Simulation summary

formula & symmetry & system & functional & remark & result \\
\hline
H-covered GaP(001)-2×2 & - & reaction AsH3(g) + H* → AsH2* + H2(g) (exchange with a surface group; the molecule's H atom bonds to the surface group's H atom, and the rest of the molecule stays on the surface) at a surface P atom, one H on each dimer, 1.18 nm² cell & r²SCAN+rVV10 & - & zero-point correction to the activation barrier (from the adsorbed state) -0.06 eV; zero-point correction to the transition-state energy (relative to the separated reactants) -0.02 eV; zero-point correction to the adsorption energy before reaction 0.03 eV; zero-point correction to the reaction energy (from the separated reactants to the separated products) -0.12 eV \\
amorphous InGaZnO4 & - & Zn atom (neighbours O at 1.90, 1.90, 1.97 and 2.12 Å; nearest metal Zn at 2.78 Å; 4.67 Å from the defect) at an O vacancy (charge +1; the missing O was bonded to 2 Ga and 1 Zn; nearest metals Ga at 2.3 Å, Zn at 2.7 Å, Ga at 3.2 Å, Ga at 3.3 Å and Zn at 3.5 Å) & LAK on r²SCAN geometries & a learned potential made the glass; this form is never the stable one in HSE06 & net s spin on the atom (in its PAW sphere) -0.004 electrons; net p spin on the atom (in its PAW sphere) -0.003 electrons; net d spin on the atom (in its PAW sphere) 0.009 electrons \\
polar o-ZrO2 with 6.25% of the cations replaced by Sr and 3.12% of the O sites left vacant as compensation & - & zero pressure, one Zr30Sr2O62 SQS & DFT-HSE06 & not checked against measurements & Hill bulk modulus 187 GPa; Hill shear modulus 91 GPa \\
a free-standing (11-20) film of 10 cation layers cut from wurtzite (P63mc) ZnO & - & with 1 H2O taken up on each face per 29 Å² cell & r²SCAN+rVV10 & not checked against measurements & polar displacement in the film's middle as a share of the bulk's (along the bulk's direction) 100 %; polar displacement of the cations relative to the anions in the film's middle (in-plane magnitude) 0.623 Å; polar displacement of the cations relative to the anions in the film's middle (out-of-plane magnitude) 0.000 Å \\
the reaction cyclo[C(CH2CH3)(SiI3)CHCHCHCH]* → cyclo[C(CH2CH3)(SiI2)CHCHCHCH]* + I* on Ni-terminated δ-Ni2Si(100) (axes b < a < c) & - & - & RPBE//rev-vdW-DF2 & not checked against measurements & reaction energy (each species adsorbed separately) -2.01 eV \\
Ti(N(CH3)2) adsorbed on Si-terminated C49-TiSi2(021) (axes a < c < b) & - & - & rev-vdW-DF2 & - & shortest bond from adsorbate Ti to surface Si 2.54 Å; shortest bond from adsorbate Ti to surface Ti 2.86 Å; Ti-N bond length within the adsorbate 1.90 Å; C-N bond length within the adsorbate 1.45 Å \\
Si(001)-(2×1) slab with the remaining surface sites passivated by hydrogen & - & band of the symmetric N-H stretch of NH2 bonded to Ge (one mode per cell) at the reacting site after the step NH3(g) → NH2* + H* (at the two atoms of one dimer (bare Ge and bare Ge)), 2.4 nm² surface cell & rev-vdW-DF2 & not checked against measurements; the product may have lower forms & infrared intensity (per cell, field normal to the surface) 2.0 km/mol \\
polar orthorhombic (Pca21) Hf0.5Zr0.5O2 with Al on 6.25% of the cation sites, compensating vacancies on 1.56% of the O sites and uncompensated vacancies on 3.12% of the O sites & - & stress-free, one quasi-random Hf15Zr15Al2O61 cell & DFT-PBEsol & not checked against measurements & mean static permittivity (at fixed strain) 25.6; mean optical permittivity 5.69; static permittivity along the long axis a (at fixed strain) 22.1; static permittivity along b (at fixed strain) 27.5; static permittivity along the polar axis c (at fixed strain) 27.2 \\
a-In–Ga–Zn–O with cation ratio In:Ga:Zn = 2:2:1 & - & Ga atom (bonded to 5 O; 2.84 Å from the defect) at interstitial H (charge +1; as a hydroxyl; nearest metals Ga at 2.4 Å, In at 2.5 Å, Ga at 2.7 Å, Ga at 2.8 Å and In at 3.2 Å) & LAK on r²SCAN geometries & such values missed their lab check; a learned potential made the glass & quadrupole coupling C_Q of ⁷¹Ga -12.5 MHz \\
Al2Sc & Fd-3m & Sc on Al's site & r²SCAN + dilute-defect thermodynamics with r²SCAN vibrations & not checked against measurements & log10 of the equilibrium concentration per lattice site at 400 °C (stoichiometric crystal) -10.9; log10 of the equilibrium concentration per lattice site at 400 °C (0.2 at.% excess Al) -19.0; log10 of the equilibrium concentration per lattice site at 400 °C (0.2 at.% excess Sc) -2.7 \\
the aqueous cleavage of the Si-O bond of Si(NH2)3-OSiH3 (a cluster model of silicon oxynitride) by HF2⁻ & - & 3 further explicit waters, etchant at 1 mol/L, associative path & ωB97M-V/C-PCM//B3LYP-D4 & this method missed its lab check & Gibbs energy of the reactant complex relative to the separated reactants (25 °C) 38.9 kJ/mol; Gibbs energy of the first transition state relative to the separated reactants (Si-F forms, 25 °C) 45.2 kJ/mol; Gibbs energy of the first intermediate relative to the separated reactants (adduct, 25 °C) -17.2 kJ/mol; Gibbs energy of the second transition state relative to the separated reactants (2 H transfers, 25 °C) 45.0 kJ/mol; Gibbs energy of the second intermediate relative to the separated reactants (adduct, 25 °C) 37.7 kJ/mol; Gibbs energy of the third transition state relative to the separated reactants (Si-O breaks and H transfer, 25 °C) 58.5 kJ/mol \\
first transition state of Ga-N bond breaking in the aqueous etching of GaN by HCl (modeled with the Ga(OH)2(H2O)-NH2 cluster) & - & 3 further explicit waters, etchant at 1 mol/L, its parts already together, a path on which the metal first binds the new group; at this point: Ga-Cl forms & ωB97M-V/SMD//B3LYP-D4 & - & Ga-N Wiberg bond order (bond to the leaving group) 0.46; intrinsic atomic orbital charge on the central Ga 1.30 e; intrinsic atomic orbital charge on the leaving N -0.78 e; Ga-Cl Wiberg bond order (forming bond) 0.26 \\
gas-phase DEA reaction AlOCl + e⁻ → AlO + Cl⁻ & - & - & B2GP-PLYP-D3(BJ)//ωB97X-D3(BJ) & not checked against measurements & thermochemical threshold energy at 0 K 0.99 eV \\
SiO2/Si0.75Ge0.25(001) strained to Si & - & Si atom (bonded to 1 O at 1.67 Å and 2 Si at 2.39 to 2.40 Å; 1.4 Å from the defect's centre; 0.6 Å into the Si0.75Ge0.25 from the interface) at an O vacancy (charge 0; 0.2 Å into the Si0.75Ge0.25 from the interface) in a stack & r²SCAN ΔSCF on HSE06 geometries & atoms' shifts narrowly missed their lab check; one small model of the interface; the alloy is an ordered stand-in; the frozen core made Si's shifts 12% too large in test molecules & core-level Si 2p binding-energy shift (relative to the mean line inside the Si0.75Ge0.25 without the defect) 1.31 eV \\
Si substituting for Hf at the 180° domain wall on (010) in ferroelectric orthorhombic (Pca2_1) Hf0.5Zr0.5O2 & - & tetragonal distortion pattern retained, polar layers in registry, cations ordered in alternating (001) planes, q = 0, defect at fractional coordinates (0, 0, 0) of the nonpolar parent, 53 Å² of wall per defect, wall migration without O atoms leaving their cation tetrahedra & r²SCAN+rVV10 & not checked against measurements & barrier for the same area of wall without the defect 0.141 eV \\
methylated amorphous SiO2 (a model of SiOCH), with 2.8 Si-CH3 and 1.4 OH per nm², carrying the product of O-H* + Ru(tmm)(CO)3 → O-Ru(CO)3(tmm·H)* & - & reaction Ru(CO)3(tmm·H)* + H2 → Ru(CO)2(tmm·H)(H2)* + CO, 1.45 nm² slab cell, gas phase at 10 Pa & transition-state theory on r²SCAN+rVV10 & not checked against measurements; a lower path may exist; one patch of a glass that a learned potential made; the precursor's own reaction is doubtful; the slab may have a lower form; with estimated vibrations & log10 of the prefactor of the reaction from the adsorbed state in s⁻¹ (250 °C) 10.4; log10 of the rate constant of the reaction from the adsorbed state in s⁻¹ (250 °C) -5.3 \\
a-In–Ga–Zn–O with cation ratio In:Ga:Zn = 1:3:6 & - & O atom (bonded to 1 Ga and 3 Zn; 3.93 Å from the defect) at interstitial H (charge -1; as H on metal; nearest metals Ga at 1.6 Å, Zn at 2.1 Å, In at 2.7 Å, Zn at 3.2 Å and Ga at 3.3 Å) & DFT-r2SCAN & not checked against measurements; a learned potential made the glass; usually not the lowest form at this charge; includes a lasting rearrangement of the glass; without the cell's charged background, about 0.2 eV higher per unit of positive charge; with the core hole its sign may differ & initial-state O 1s binding-energy shift (relative to its element's mean in the defect-free film) -0.01 eV; initial-state O 1s binding-energy shift (relative to the same atom without the defect) -0.40 eV \\
hexagonal cadmium(II) selenide & - & copper dopant on a cadmium site & r²SCAN+rVV10 with HSE06 band edges + a polaron self-interaction correction & this method missed its lab check on levels & zero phonon line (electron capture at charge 0) 0.55 eV; relaxation energy (electron capture at charge 0) 0.16 eV; emission width at 300 K (electron capture at charge 0) 0.21 eV \\
bare Ru(0001) & - & reaction C4H11OSi* + H2O → SiMe3(OMe) + OH* at a full inhibitor layer of methoxytrimethylsilane (bound by SiMe3(OMe) → SiC4H11O* + ½ H2; 2.5 per nm²), 1.57 nm² cell & rev-vdW-DF2//r²SCAN+rVV10 & r2SCAN+rVV10 missed its lab check on layers' densities and losses; some of the layer's molecules broke further as it was packed & transition-state energy (relative to the separated reactants) 0.48 eV; reaction energy (from the separated reactants to the adsorbed products) -0.25 eV; reaction energy (from the separated reactants to the separated products) 0.41 eV; reaction energy (from the separated reactants to the separated products, with the surface annealed) 0.25 eV; desorption energy of the gaseous product 0.66 eV \\
amorphous In-Zn oxide (In:Zn = 1:3) & - & O atom (neighbours Zn at 1.91 Å (which has 4 O), Zn at 1.93 Å (4 O), Zn at 2.00 Å (4 O), In at 2.11 Å (6 O)), defect-free, quenched sample 3, 1 eV broadening, energy scale calibrated to ZnO's measured peak & LAK with a full core hole on r²SCAN geometries & such values missed their lab check; a learned potential made the glass & onset of the O K-edge absorption (where the cross-section reaches 0.25 Mb) 532.24 eV; centroid of the O K-edge absorption (over 528 to 548 eV) 538.41 eV; peak energy of the O K-edge absorption (1st of 2 peaks) 534.5 eV; peak energy of the O K-edge absorption (2nd of 2 peaks) 537.3 eV \\
La2PBr2 & P-3m1 & r2SCAN structure & r²SCAN + SOC & without dispersion, so weakly bound layers or chains may lie too far apart & product ρλ of resistivity and mean free path (constant mean free path, along a) 23.1 ×10⁻¹⁶ Ω m²; product ρλ of resistivity and mean free path (constant mean free path, along c) 2530 ×10⁻¹⁶ Ω m²; product ρλ of resistivity and mean free path (constant mean free path, from the conductivity's mean over directions) 34.5 ×10⁻¹⁶ Ω m² \\
nitrogen substituting for oxygen in amorphous indium gallium zinc oxide (In:Ga:Zn = 1:4:1) & - & at the oxygen site bound to gallium at 1.82 and 1.83 Å and to zinc at 2.02 Å before defect formation & DD-PBE0 & a learned potential made the glass; not checked against measurements, and a related check on crystals missed; a single hole may be bound too weakly; one site in one model & transition level below conduction band (0/-1) 0.98 eV; transition level above valence band (0/-1) 3.16 eV \\
interfacial H at coincident Mo(110)/TiN(001) & - & A = 0.84 nm² per solute, coincidence lattice of 12:10 surface meshes, azimuthal rotation 26.2°, TiN strained by -1.9% and -4.1% & DFT-r2SCAN & not checked against measurements; an idealized interface, with no sites tried inside the TiN; the fracture surfaces are metastable & free-surface segregation energy from an interstitial site in bulk Mo (negative if bound) (solute on the Mo fracture surface) -1.61 eV \\
cubic Co (cobalt metal) & Fm-3m, #225 & free-standing 0.73 nm thick (110) film, d = 6 ML, current parallel to [1-10], T = 300 K & r²SCAN on rescaled PBEsol geometries & not checked against measurements & ballistic conductance per width 12.8 G₀/nm; ballistic conductance per cross-sectional area 1.33 ×10¹⁵ S/m²; ratio to the bulk's ballistic conductance per area 1.03; ratio to the bulk's conductivity (at the same constant relaxation time) 0.936; share of the ballistic conductance in the majority spin channel 47 % \\